DFT results

Task: estimate the r²SCAN-D4//ωB97X-D3(BJ) result for the gas-phase addition WOF4 + SiH2Cl2 → W(SiH2ClO)ClF4 (remark: not checked against measurements).
Answer: heat of reaction ΔH at 298 K -44.5 kJ/mol

Q: What does PBE0-D3(BJ) give for the gas-phase reaction SiPh(OMe)3 → SiHPh(OMe)2 + HCHO (remark: not checked against measurements)?
A: The heat of reaction at 298 K (ΔH, negative if exothermic) is 210.6 kJ/mol and the ΔS(298 K, 1 bar) for the reaction is 161 J/(mol K).

Q: What does ωB97M(2)//PBE0-D3(BJ) give for the gas-phase reaction RhCl(cod) + H2 → RhH(cod) + HCl (cod: 1,5-cyclooctadiene) (remark: not checked against measurements)?
A: The heat of reaction at 298 K (ΔH, negative if exothermic) is 131.6 kJ/mol.

Task: estimate the CCSD(T)//ωB97X-D3(BJ) result for the homogeneous gas reaction WF₆ + SiCl₃ → WF₅ + SiCl₃F (abstraction route) (remark: the same calculation in ωB97M-V missed its lab check on transition metals' reaction enthalpies; strong spin-orbit coupling is left out).
Answer: heat of reaction ΔH at 298 K -152.0 kJ/mol

Task: estimate the PBE0-D3(BJ)//ωB97X-D3(BJ) result for the gas-phase reaction Mo(CO)5 + B(OH)(OSiH3)2 → MoH(OB(OSiH3)2)(CO)5 (second reactant: a molecular model of boron's hydroxyl; surface modeled: silica) (remark: not checked against measurements; the product's new H bridges the metal and a ligand's carbon).
Answer: heat of reaction ΔH at 298 K 32.7 kJ/mol

Task: estimate the rev-vdW-DF2//PBE0-D3(BJ) result for the gas-phase reaction CH3CH2CH3 → C2H5 + CH3.
Answer: ΔH_rxn at 298 K 365.4 kJ/mol

Task: estimate the rev-vdW-DF2//PBE0-D3(BJ) result for the gas-phase reaction Al(CH3CH2CH2CH2)(CH3)2 → Al(C2H5)(CH3)2 + C2H4 (remark: not checked against measurements).
Answer: ΔH_rxn at 298 K 100.2 kJ/mol

Task: estimate the PBE0-D3(BJ)//ωB97X-D3(BJ) result for the gas-phase protolysis TaF5 + HCOOH → Ta(HCOO)F4 + HF (remark: the same calculation in ωB97M-V missed its lab check on transition metals' reaction enthalpies).
Answer: heat of reaction ΔH at 298 K 3.8 kJ/mol

Q: What does ωB97M-V//ωB97X-D3(BJ) give for the gas-phase reaction WO₂Cl₂ + HI → WO₂ClI + HCl (remark: this method missed its lab check on transition metals' reaction enthalpies)?
A: The heat of reaction ΔH at 298 K is 7.0 kJ/mol, the reaction free energy ΔG at 100 °C and 1 bar is 5.6 kJ/mol, the reaction free energy ΔG at 200 °C and 1 bar is 5.3 kJ/mol, the reaction free energy ΔG at 300 °C and 1 bar is 5.1 kJ/mol and the reaction free energy ΔG at 400 °C and 1 bar is 4.9 kJ/mol.

Q: What does optB88-vdW//PBE0-D3(BJ) give for the gas-phase reaction SiH3CH3 → SiHCH3 + H2 (remark: not checked against measurements)?
A: The ΔH_rxn at 298 K is 224.1 kJ/mol.

Q: What does RPBE//PBE0-D3(BJ) give for the gas-phase reaction Al(dmap)I2 → AlI2 + dmap (dmap: 1-dimethylamino-2-propoxide) (remark: not checked against measurements)?
A: The ΔH_rxn at 298 K is 433.3 kJ/mol.

Task: estimate the ωB97M(2)//PBE0-D3(BJ) result for the gas-phase reaction SiH2Me2 + HF → SiH2MeF + CH4.
Answer: heat of reaction at 298 K (ΔH, negative if exothermic) -138.0 kJ/mol

Q: What does CCSD(T)//ωB97X-D3(BJ) give for the gas-phase reaction Si(CH3)3(OCH3) + Si(CH3)(OSiH3)3 → Si(CH3)4 + Si(OCH3)(OSiH3)3 (second reactant: a molecular model of a methyl; surface modeled: a low-k organosilicate) (remark: not checked against measurements)?
A: The heat of reaction ΔH at 298 K is -5.4 kJ/mol.

Q: What does CCSD(T)//PBE0-D3(BJ) give for the gas-phase reaction Ga(NMe2)3 + HF → GaF(NMe2)2 + HNMe2 (remark: not checked against measurements)?
A: The heat of reaction at 298 K (ΔH, negative if exothermic) is -54.7 kJ/mol.

Q: What does r²SCAN-D4//PBE0-D3(BJ) give for the gas-phase reaction Ga(OEt)3 → GaH(OEt)2 + MeCHO (remark: not checked against measurements)?
A: The heat of reaction at 298 K (ΔH, negative if exothermic) is 103.4 kJ/mol.

Task: estimate the ωB97M(2)//PBE0-D3(BJ) result for the gas-phase reaction Cu(hfac)(vtms) + NH3 → Cu(NH2)(vtms) + Hhfac (hfac: hexafluoroacetylacetonato, vtms: vinyltrimethylsilane) (remark: not checked against measurements).
Answer: heat of reaction at 298 K (ΔH, negative if exothermic) 147.7 kJ/mol

Q: What does ωB97M-V//ωB97X-D3(BJ) give for the gas-phase abstraction Zn(C2H5)2 + CH3 → Zn(CH3CH)(C2H5) + CH4?
A: The heat of reaction ΔH at 298 K is -42.5 kJ/mol, the reaction free energy ΔG at 100 °C and 1 bar is -45.3 kJ/mol, the reaction free energy ΔG at 200 °C and 1 bar is -45.8 kJ/mol, the reaction free energy ΔG at 300 °C and 1 bar is -46.1 kJ/mol and the reaction free energy ΔG at 400 °C and 1 bar is -46.3 kJ/mol.

Q: What does r²SCAN-D4//ωB97X-D3(BJ) give for the gas-phase silylation TiF4 + Si2H6 → Ti(SiH3)F3 + SiH3F (remark: not checked against measurements)?
A: The heat of reaction ΔH at 298 K is 81.3 kJ/mol.

Q: What does PBE0-D3(BJ) give for the gas-phase reaction Mg(nPr)2 → MgH(nPr) + propene (remark: not checked against measurements)?
A: The heat of reaction at 298 K (ΔH, negative if exothermic) is 100.0 kJ/mol and the ΔS(298 K, 1 bar) for the reaction is 170 J/(mol K).

Q: What does r²SCAN-D4//PBE0-D3(BJ) give for the gas-phase reaction Te(OMe)2 + H2O → Te(OH)(OMe) + MeOH (remark: not checked against measurements)?
A: The heat of reaction at 298 K (ΔH, negative if exothermic) is 8.3 kJ/mol.

Q: What does CCSD(T)//ωB97X-D3(BJ) give for the gas-phase reaction HfCpCl3 + Si(OSiH3)3 → HfCpCl2 + SiCl(OSiH3)3 (second reactant: a molecular model of an E′ centre, which is a threefold Si with an unpaired electron; surface modeled: silica) (remark: not checked against measurements; strong spin-orbit coupling is left out)?
A: The heat of reaction ΔH at 298 K is -12.2 kJ/mol.

Task: estimate the ωB97M(2)//PBE0-D3(BJ) result for the gas-phase reaction Zr(N(CH3)2)4 → ZrH(N(CH3)2)3 + CH3NCH2 (remark: not checked against measurements).
Answer: ΔH_rxn at 298 K 187.3 kJ/mol

Q: What does ωB97M-V//ωB97X-D3(BJ) give for the gas-phase ligand exchange NbCl5 + AlI3 → NbCl4I + AlClI2 (remark: not checked against measurements)?
A: The heat of reaction ΔH at 298 K is -1.6 kJ/mol, the reaction free energy ΔG at 100 °C and 1 bar is -9.1 kJ/mol, the reaction free energy ΔG at 200 °C and 1 bar is -11.2 kJ/mol, the reaction free energy ΔG at 300 °C and 1 bar is -13.4 kJ/mol and the reaction free energy ΔG at 400 °C and 1 bar is -15.5 kJ/mol.

Task: estimate the r²SCAN-D4//PBE0-D3(BJ) result for the gas-phase reaction Ti(MeCp)(OiPr)3 → Ti(MeCp)H(OiPr)2 + Me2CO (remark: not checked against measurements).
Answer: heat of reaction at 298 K (ΔH, negative if exothermic) 190.0 kJ/mol

Task: estimate the CCSD(T)//ωB97X-D3(BJ) result for the gas-phase insertion AlH(CH3)2 + SiH2 → AlH(SiH2CH3)(CH3).
Answer: heat of reaction ΔH at 298 K -215.4 kJ/mol

Q: What does ωB97M-V//PBE0-D3(BJ) give for the gas-phase reaction SnEt4 + HF → SnEt3F + C2H6 (remark: not checked against measurements)?
A: The heat of reaction at 298 K (ΔH, negative if exothermic) is -103.8 kJ/mol, the reaction Gibbs energy, Δ_rG, at T = 298 K and p = 1 bar is -109 kJ/mol, the reaction Gibbs energy, Δ_rG, at T = 500 K and p = 1 bar is -113 kJ/mol and the reaction Gibbs energy, Δ_rG, at T = 700 K and p = 1 bar is -117 kJ/mol.

Task: estimate the PBE0-D3(BJ) result for the gas-phase reaction AlH3 + NH3 → AlH2(NH2) + H2 (remark: not checked against measurements).
Answer: heat of reaction at 298 K (ΔH, negative if exothermic) -85.0 kJ/mol and ΔS(298 K, 1 bar) for the reaction -18 J/(mol K)

Q: What does PBE0-D3(BJ)//ωB97X-D3(BJ) give for the gas-phase protolysis SiH2Cl2 + HN(CH3)2 → SiHCl2N(CH3)2 + H2?
A: The heat of reaction ΔH at 298 K is -64.4 kJ/mol.

Task: estimate the CCSD(T)//PBE0-D3(BJ) result for the gas-phase reaction Al(CH3CH(CH2)CH3)Br2 → AlBr2 + CH3CH(CH2)CH3 (remark: not checked against measurements).
Answer: ΔH_rxn at 298 K 329.8 kJ/mol

Q: What does ωB97M-V//PBE0-D3(BJ) give for the gas-phase reaction Co(EtCp)2 + H2 → Co(EtCp)H + EtCpH (remark: not checked against measurements; the functionals disagree widely; a ground state's spin is unsure)?
A: The heat of reaction at 298 K (ΔH, negative if exothermic) is 151.9 kJ/mol, the reaction Gibbs energy, Δ_rG, at T = 298 K and p = 1 bar is 122 kJ/mol, the reaction Gibbs energy, Δ_rG, at T = 500 K and p = 1 bar is 102 kJ/mol and the reaction Gibbs energy, Δ_rG, at T = 700 K and p = 1 bar is 83 kJ/mol.

Q: What does r²SCAN-D4//PBE0-D3(BJ) give for the gas-phase reaction WOI3 → WI3 + O (remark: not checked against measurements)?
A: The ΔH_rxn at 298 K is 699.5 kJ/mol.

Task: estimate the r²SCAN+rVV10//PBE0-D3(BJ) result for the gas-phase reaction Nb(CH3O)5 → Nb(CH3O)3(HCHO) + CH3OH (remark: not checked against measurements).
Answer: ΔH_rxn at 298 K 167.6 kJ/mol